Crystal, Symmetry, Case, Theory, Remark, Result
H-terminated Ge(001)-(2×1), -, "reaction H* + H* → H2(g) (recombinative desorption) at neighbouring atoms of two dimers in one row (Ge-H and Ge-H), 2.56 nm² surface cell", transition-state theory on rev-vdW-DF2//r²SCAN+rVV10, r2SCAN+rVV10 missed its lab check on barriers, log10 k (k in s⁻¹) at 300 °C 1.9; log10 k (k in s⁻¹) at 400 °C 3.6; log10 k (k in s⁻¹) at 500 °C 4.9
a-Al2O3 slab with 7.2 surface OH per nm², -, "full inhibitor layer of acetic acid (bound by AcOH + OH* → C2H3O2* + H2O), inhibitor coverage 5.4 nm⁻² (molecules), 1.11 nm² cell", HSE06-D3(BJ)//r²SCAN+rVV10, r2SCAN+rVV10 missed its lab check on layers' densities and losses; one patch of a glass that a learned potential made; the full layer is unfavourable at 200 °C and 100 Pa; the slab has a lower form, average reaction energy per molecule -0.33 eV; ΔE_rxn for re-adsorbing the most weakly bound molecule 0.07 eV
Ta, "Im-3m, no. 229", "tensile axis ∥ [221], all other σij = 0", r2SCAN, -, smallest Christoffel matrix eigenvalue ρv² over all directions at 17.5% tensile strain 12.3 GPa; smallest Christoffel matrix eigenvalue ρv² over all directions at 20% tensile strain 3.5 GPa
beta-Si3N4, -, "silicon–hydrogen defect pair (Si(N)–H(i)), charge +1, spin 1/2, on the N site with 3 Si at a mean 1.74 Å, about Cs symmetry, nucleus: N with 3 Si at 1.68 to 1.73 Å, 3.12 Å from the atom with the most spin", r²SCAN on HSE06 geometries, this charge is never the stable one, quadrupolar coupling constant CQ for nitrogen-14 -1.99 MHz; Voronoi spin population of the atom 0.047 electrons
"B2H6 adsorbed on W(110), with half a layer of O in threefold hollows (2×1)", -, "coverage 0.88 per nm², intact", r²SCAN+rVV10, "at best metastable, as a reacted form is lower in r2SCAN+rVV10", "surface distortion energy 0.06 eV; distortion energy of the adsorbate, E_dist,ads 0.05 eV; interaction term of the adsorption energy, with adsorbate and surface in their deformed geometries -0.51 eV; nonlocal dispersion contribution to the adsorption energy -0.27 eV"
clean Si(001)-2×1, -, "reaction C2H4(g) → C2H4* (addition to dangling bonds; one C atom bonds to each site) at the two atoms of one dimer (bare Ge and bare Ge), 2.36 nm² cell", transition-state theory on r²SCAN+rVV10, this method missed its lab check on barriers, "log10 r (r in s⁻¹ per free site), from the gas phase at 1 Torr and 600 °C 4.3; log10 r (r in s⁻¹ per free site), from the gas phase at 1 Torr and 800 °C 3.9; log10 r (r in s⁻¹ per free site), from the gas phase at 1 Torr and 1000 °C 3.6; log10 k (s⁻¹) for barrier crossing from the adsorbed state, 400 °C 10.1; log10 k (s⁻¹) for barrier crossing from the adsorbed state, 600 °C 10.6; log10 k (s⁻¹) for barrier crossing from the adsorbed state, 800 °C 10.9"
"bare, step-free CsCl-type NiAl(111) surface with Al as the terminating layer", -, A = 128 Å² per surface cell, r2SCAN, not checked against measurements, k∥-conserving fraction of electron reflection 1; fraction of electron reflection that is interband 0.09
bare TiN(100), -, "reaction Ru(C6H6)(chd) → Ru(chd)* + C6H6* (Ru(C6H6)(chd) = (benzene)(1,3-cyclohexadiene)ruthenium) at a full inhibitor layer of acetic acid (bound by AcOH → C2H3O2* + ½ H2; 5.6 per nm²), less one molecule per cell,, 1.78 nm² cell", optB88-vdW//r²SCAN+rVV10, "not checked against measurements; from a constrained structure, not a true saddle; its electronic state is in doubt", reaction barrier from the adsorbed state 0.75 eV